DFT results

| compound | space group | case | functional | remark | result |
|---|---|---|---|---|---|
| vanadium niobium molybdenum oxide (VNbMo2O10) | P4mm | Vac_{O}⁰ (next to 1 V), cell size N_atoms = 28 | PW91 | doubtful | electronic DOS in a window of about ±0.4 eV centered on the Fermi energy 0.294 states/eV per atom; degree of spin polarisation around E_F 5.96 % |
| iron cobalt nickel silicide (Fe2Co6NiSi3) | P-3m1 | Ge_{Si} (14-fold site), Ge doping level: 16.7% | GGA-PBEsol | - | electronic DOS in a window of about ±0.4 eV centered on the Fermi energy 0.861 states/eV per atom; degree of spin polarisation around E_F -44.16 %; net spin magnetic moment per cell 24.72 μB; largest atomic spin magnetic moment 2.742 μB |
| GeSi2C2Sn | P3m1 | P_{C} (site 1 of 4), 1 of 12 replaced | r2SCAN+rVV10 | - | electronic DOS in a window of about ±0.4 eV centered on the Fermi energy 0.126 states/eV per atom |
| Hf2CSn MAX phase | - | Sn_{Hf}⁰, cell size N_atoms = 32 | vdW-DF-cx | - | electronic DOS in a window of about ±0.4 eV centered on the Fermi energy 0.346 states/eV per atom |
| vanadium nickel silicide (VNiSi) | F-43m | Vac_{V}⁰, cell size N_atoms = 24 | WC | - | electronic DOS in a window of about ±0.4 eV centered on the Fermi energy 0.642 states/eV per atom; degree of spin polarisation around E_F 45.27 %; net spin magnetic moment per cell 2.477 μB; largest atomic spin magnetic moment 0.331 μB |
| GeSi4C | P3m1 | neutral C interstitial, 24-atom cell | GGA-PBEsol | - | electronic DOS in a window of about ±0.4 eV centered on the Fermi energy 0.216 states/eV per atom |
| intermetallic RuCuAl2 | Amm2 | - | GGA-PBE | - | electronic DOS in a window of about ±0.4 eV centered on the Fermi energy 0.326 states/eV per atom |
| cesium osmium oxide (CsOs2O6) | I41/amd | - | r²SCAN | - | electronic DOS in a window of about ±0.4 eV centered on the Fermi energy 0.628 states/eV per atom |
| Hf2Ta2CN3 | P-6m2 | - | DFT-LDA | - | electronic DOS in a window of about ±0.4 eV centered on the Fermi energy 0.299 states/eV per atom |
| In3P2As | P-3m1 | - | WC | - | electronic DOS in a window of about ±0.4 eV centered on the Fermi energy 0.467 states/eV per atom |
| intermetallic MgAg | R-3m | - | optB88-vdW | - | electronic DOS in a window of about ±0.4 eV centered on the Fermi energy 0.293 states/eV per atom |
| W2GeSi3 | P2/m | Si_{Ge}⁰, cell size N_atoms = 24 | WC | - | electronic DOS in a window of about ±0.4 eV centered on the Fermi energy 0.151 states/eV per atom |
| A15 Nb3Ga | Pm-3n | - | DFT-LDA | - | electronic DOS in a window of about ±0.4 eV centered on the Fermi energy 1.247 states/eV per atom |
| TaNb | Pm-3m | - | WC | - | electronic DOS in a window of about ±0.4 eV centered on the Fermi energy 1.376 states/eV per atom |
| intermetallic HfCo2 | Fd-3m | V_{Hf}⁰, cell size N_atoms = 24 | PBE+rVV10L | - | electronic DOS in a window of about ±0.4 eV centered on the Fermi energy 1.260 states/eV per atom; degree of spin polarisation around E_F -26.95 %; net spin magnetic moment per cell 9.614 μB; largest atomic spin magnetic moment 0.939 μB |
| Pt3Pd3GeSi2 | P31m | - | GGA-PBE | - | electronic DOS in a window of about ±0.4 eV centered on the Fermi energy 0.213 states/eV per atom |
| zirconium titanium nitride (ZrTiN2) | R-3m | V_{N}⁰, cell size N_atoms = 28 | DFT-LDA | - | electronic DOS in a window of about ±0.4 eV centered on the Fermi energy 0.384 states/eV per atom |
| TiSnTe4 | P2/m | neutral Ti-on-Sn antisite, 24-atom cell | DFT-LDA | - | electronic DOS in a window of about ±0.4 eV centered on the Fermi energy 0.545 states/eV per atom |
| Si6CGe5 | Cm | - | GFN1-xTB (tight binding) | - | electronic DOS in a window of about ±0.4 eV centered on the Fermi energy 0.141 states/eV per atom |
| VCr3C4 | Pmmm | Mn substituting for Cr (site 1 of 2), 1 in 12 | GGA-PBE | doubtful: the cells may differ in a second way, such as a distortion that only some of them made, so their differences needn't come from the stated change | electronic DOS in a window of about ±0.4 eV centered on the Fermi energy 0.748 states/eV per atom; degree of spin polarisation around E_F 29.90 %; net spin magnetic moment per cell 14.96 μB; largest atomic spin magnetic moment 2.384 μB |
| PbK2SiTe4 | C2/m | Al_{Si}, Al doping level: 25% | r²SCAN | - | electronic DOS in a window of about ±0.4 eV centered on the Fermi energy 0.405 states/eV per atom |
| SnCSi10 | Cm | - | AM05 | - | electronic DOS in a window of about ±0.4 eV centered on the Fermi energy 0.101 states/eV per atom |
| tantalum sulfide (TaS2) | - | In_{Ta} in a sheet, In doping level: 25% | DFT-LDA | - | electronic DOS in a window of about ±0.4 eV centered on the Fermi energy 0.351 states/eV per atom |
| La3Sc | Pm-3m | - | r²SCAN | - | electronic DOS in a window of about ±0.4 eV centered on the Fermi energy 1.389 states/eV per atom |